Calculated properties

r²SCAN run on Heusler AgAuZn2, (110) slab (remark: on (110), O next to Zn, H to Au) finished: H2O dissociation barrier relative to the adsorbed molecule at the r2SCAN level = 1.04 eV, r2SCAN E_act for surface dissociation of H2O (gas-phase initial state) = 0.72 eV, H2O dissociation TS energy (r2SCAN) = 0.721 eV
r²SCAN run on NiAs-type ScTe [P63/mmc], (10-10) surface (remark: on (10−10), next to Sc) finished: H2O dissociation barrier relative to the adsorbed molecule at the r2SCAN level = 0.81 eV, energy of dissociatively adsorbed H2O with adjacent fragments, using the r²SCAN functional = -2.00 eV, H2O dissociation TS energy (r2SCAN) = -0.112 eV
r²SCAN run on tetragonal KCu9Si4 (potassium copper silicide) [I4/mcm, tetragonal], (001) slab (remark: on (001), O next to Cu and K, H to Cu and Si) finished: H2O dissociation barrier relative to the adsorbed molecule at the r2SCAN level = 0.87 eV, r2SCAN E_act for surface dissociation of H2O (gas-phase initial state) = 0.36 eV, energy of dissociatively adsorbed H2O with adjacent fragments, using the r²SCAN functional = -0.09 eV, H2O dissociation TS energy (r2SCAN) = 0.363 eV
r²SCAN run on Mg2RhIn5 [P4/mmm], (110) surface (remark: on (110), O next to Mg, H to Rh) finished: H2O dissociation barrier relative to the adsorbed molecule at the r2SCAN level = 0.81 eV, H2O dissociation TS energy (r2SCAN) = -0.353 eV
r²SCAN run on tetragonal HfPd5Si (hafnium palladium silicide) [P4/mmm, tetragonal], (001) slab (remark: on (001), O next to Si, H to Pd) finished: H2O dissociation barrier relative to the adsorbed molecule at the r2SCAN level = 0.49 eV, r2SCAN E_act for surface dissociation of H2O (gas-phase initial state) = 0.21 eV, energy of dissociatively adsorbed H2O with adjacent fragments, using the r²SCAN functional = -1.62 eV, H2O dissociation TS energy (r2SCAN) = 0.211 eV
r²SCAN run on orthorhombic MnNi5 intermetallic [Cmmm, orthorhombic], (131) slab (remark: on (131), O next to Mn, H to Mn and Ni) finished: H2O dissociation barrier relative to the adsorbed molecule at the r2SCAN level = 0.76 eV, r2SCAN E_act for surface dissociation of H2O (gas-phase initial state) = 0.20 eV, H2O dissociation TS energy (r2SCAN) = 0.201 eV
r²SCAN run on tetragonal LaRu4B4 (lanthanum ruthenium boride) [P4_2/n, tetragonal], (130) slab (remark: on (130), O next to La, H to La and Ru) finished: H2O dissociation barrier relative to the adsorbed molecule at the r2SCAN level = 0.12 eV, H2O dissociation TS energy (r2SCAN) = -0.94 eV
r²SCAN run on hexagonal Tm5MgIn3 intermetallic [P6_3/mcm, hexagonal], (10-10) slab (remark: on the Tm side of (10−10), next to Tm) finished: H2O dissociation barrier relative to the adsorbed molecule at the r2SCAN level = 0.24 eV, energy of dissociatively adsorbed H2O with adjacent fragments, using the r²SCAN functional = -3.07 eV, H2O dissociation TS energy (r2SCAN) = -0.794 eV
r²SCAN run on hexagonal Pd2As (palladium arsenide) [P-62m, hexagonal], (11-21) slab (remark: on the first side of (11−21), O next to As, H to Pd) finished: H2O dissociation barrier relative to the adsorbed molecule at the r2SCAN level = 1.44 eV, r2SCAN E_act for surface dissociation of H2O (gas-phase initial state) = 1.13 eV, energy of dissociatively adsorbed H2O with adjacent fragments, using the r²SCAN functional = 0.10 eV, H2O dissociation TS energy (r2SCAN) = 1.131 eV
r²SCAN run on monoclinic HfZr5N6 (hafnium zirconium nitride) [C2/m, monoclinic], (131) slab (remark: on (131), O next to Zr, H to N and Zr) finished: H2O dissociation barrier relative to the adsorbed molecule at the r2SCAN level = 0.15 eV, H2O dissociation TS energy (r2SCAN) = -0.532 eV
r²SCAN run on NaCl-type HfC, (100) slab (remark: on (100), O next to Hf, H to C and Hf) finished: H2O dissociation barrier relative to the adsorbed molecule at the r2SCAN level = 0.30 eV, H2O dissociation TS energy (r2SCAN) = -0.406 eV
r²SCAN run on δ-TiN, (100) slab (remark: on (100), O next to Ti, H to N and Ti) finished: H2O dissociation barrier relative to the adsorbed molecule at the r2SCAN level = 0.39 eV, H2O dissociation TS energy (r2SCAN) = -0.173 eV
r²SCAN run on Ti4N [Pmna], (010) surface (remark: on (010), next to Ti) finished: H2O dissociation barrier relative to the adsorbed molecule at the r2SCAN level = 0.17 eV, energy of dissociatively adsorbed H2O with adjacent fragments, using the r²SCAN functional = -3.66 eV, H2O dissociation TS energy (r2SCAN) = -1.071 eV
r²SCAN run on tetragonal Ta2CoB2 (tantalum cobalt boride) [P4/mbm, tetragonal], (201) slab (remark: on (201), O next to Ta, H to B and Ta) finished: H2O dissociation barrier relative to the adsorbed molecule at the r2SCAN level = 0.45 eV, H2O dissociation TS energy (r2SCAN) = -0.636 eV, energy of dissociatively adsorbed H2O with adjacent fragments, using the r²SCAN functional = -2.10 eV
r²SCAN run on rhombohedral LaGaO3 [R-3c, rhombohedral], (10-14) slab (remark: on (10−14), O next to Ga, H to Ga and O) finished: H2O dissociation barrier relative to the adsorbed molecule at the r2SCAN level = 0.07 eV, H2O dissociation TS energy (r2SCAN) = -0.68 eV
r²SCAN run on tetragonal GaSn2Bi intermetallic [I-42d, tetragonal], (001) slab (remark: on the GaBi side of (001), O next to Ga, H to Ga and Sn) finished: H2O dissociation barrier relative to the adsorbed molecule at the r2SCAN level = 1.08 eV, r2SCAN E_act for surface dissociation of H2O (gas-phase initial state) = 0.67 eV, energy of dissociatively adsorbed H2O with adjacent fragments, using the r²SCAN functional = -0.23 eV, H2O dissociation TS energy (r2SCAN) = 0.666 eV
r²SCAN run on tetragonal RuBe3 intermetallic [I4/mmm, tetragonal], (112) slab (remark: on (112), nearest to Be) finished: H2O dissociation barrier relative to the adsorbed molecule at the r2SCAN level = 0.30 eV, H2O dissociation TS energy (r2SCAN) = -0.238 eV
r²SCAN run on orthorhombic YRuB2 (yttrium ruthenium boride) [Pnma, orthorhombic], (101) slab (remark: on (101), O next to Y, H to Ru) finished: H2O dissociation barrier relative to the adsorbed molecule at the r2SCAN level = 0.13 eV, H2O dissociation TS energy (r2SCAN) = -0.812 eV
r²SCAN run on hexagonal MnZn15 intermetallic [P-6m2, hexagonal], (0001) slab (remark: on the first side of (0001), next to Zn) finished: H2O dissociation barrier relative to the adsorbed molecule at the r2SCAN level = 1.25 eV, r2SCAN E_act for surface dissociation of H2O (gas-phase initial state) = 1.05 eV, energy of dissociatively adsorbed H2O with adjacent fragments, using the r²SCAN functional = 0.08 eV, H2O dissociation TS energy (r2SCAN) = 1.05 eV
r²SCAN run on Ti8Ga4CN3 [P-3m1], (10-10) surface (remark: on (10−10), O next to Ti, H to Ga and Ti) finished: H2O dissociation barrier relative to the adsorbed molecule at the r2SCAN level = 0.34 eV, energy of dissociatively adsorbed H2O with adjacent fragments, using the r²SCAN functional = -2.25 eV, H2O dissociation TS energy (r2SCAN) = -0.546 eV
r²SCAN run on hexagonal Ni2Si3 (nickel silicide) [P6_3/mmc, hexagonal], (10-13) slab (remark: on (10−13), next to Si) finished: H2O dissociation barrier relative to the adsorbed molecule at the r2SCAN level = 0.38 eV, H2O dissociation TS energy (r2SCAN) = -0.322 eV
r²SCAN run on Zr5SiSb2 [I4/mcm], (100) surface (remark: on (100), next to Zr) finished: H2O dissociation barrier relative to the adsorbed molecule at the r2SCAN level = 0.08 eV, energy of dissociatively adsorbed H2O with adjacent fragments, using the r²SCAN functional = -3.67 eV, H2O dissociation TS energy (r2SCAN) = -0.982 eV
r²SCAN run on tetragonal LiIr4Al3 intermetallic [I4/mmm, tetragonal], (001) slab (remark: on the LiAl side of (001), nearest to Al) finished: H2O dissociation barrier relative to the adsorbed molecule at the r2SCAN level = 0.20 eV, H2O dissociation TS energy (r2SCAN) = -0.204 eV
r²SCAN run on L10 TiIr, (101) slab (remark: on (101), O next to Ti, H to Ir and Ti) finished: H2O dissociation barrier relative to the adsorbed molecule at the r2SCAN level = 0.26 eV, energy of dissociatively adsorbed H2O with adjacent fragments, using the r²SCAN functional = -1.98 eV, H2O dissociation TS energy (r2SCAN) = -0.759 eV
r²SCAN run on hexagonal Nb5Si3B [P6_3/mcm, hexagonal], (10-10) slab (remark: on (10−10), O next to Nb, H to Nb and Si) finished: H2O dissociation barrier relative to the adsorbed molecule at the r2SCAN level = 0.42 eV, energy of dissociatively adsorbed H2O with adjacent fragments, using the r²SCAN functional = -1.38 eV, H2O dissociation TS energy (r2SCAN) = -0.427 eV
r²SCAN run on orthorhombic Ti2NbC3 (titanium niobium carbide) [Pnma, orthorhombic], (010) slab (remark: on (010), O next to Ti, H to C and Ti) finished: H2O dissociation barrier relative to the adsorbed molecule at the r2SCAN level = 0.54 eV, H2O dissociation TS energy (r2SCAN) = -0.06 eV
r²SCAN run on tetragonal Ta5GeSi2 [I4/mcm, tetragonal], (213) slab (remark: on (213), next to Ta) finished: H2O dissociation barrier relative to the adsorbed molecule at the r2SCAN level = 0.29 eV, energy of dissociatively adsorbed H2O with adjacent fragments, using the r²SCAN functional = -3.58 eV, H2O dissociation TS energy (r2SCAN) = -0.959 eV
r²SCAN run on cubic MgAg2Zn intermetallic [Fm-3m, cubic], (110) slab (remark: on (110), O next to Mg, H to Ag) finished: H2O dissociation barrier relative to the adsorbed molecule at the r2SCAN level = 1.02 eV, r2SCAN E_act for surface dissociation of H2O (gas-phase initial state) = 0.30 eV, H2O dissociation TS energy (r2SCAN) = 0.296 eV
r²SCAN run on C54 TiGe2, (001) slab (remark: on (001), O next to Ti, H to Ge and Ti) finished: H2O dissociation barrier relative to the adsorbed molecule at the r2SCAN level = 0.64 eV, H2O dissociation TS energy (r2SCAN) = -0.278 eV
r²SCAN run on Pd2Tl [Pnma], (210) surface (remark: on (210), next to Pd) finished: H2O dissociation barrier relative to the adsorbed molecule at the r2SCAN level = 1.19 eV, r2SCAN E_act for surface dissociation of H2O (gas-phase initial state) = 0.84 eV, H2O dissociation TS energy (r2SCAN) = 0.839 eV
r²SCAN run on orthorhombic TaNb2B4 (tantalum niobium boride) [Immm, orthorhombic], (001) slab (remark: on (001), O nearest to Nb, H to B) finished: H2O dissociation barrier relative to the adsorbed molecule at the r2SCAN level = 0.07 eV, H2O dissociation TS energy (r2SCAN) = -0.808 eV
r²SCAN run on monoclinic NbW4 intermetallic [C2/m, monoclinic], (40-1) slab (remark: on (40−1), O next to Nb and W, H to W) finished: H2O dissociation barrier relative to the adsorbed molecule at the r2SCAN level = 0.47 eV, H2O dissociation TS energy (r2SCAN) = -0.359 eV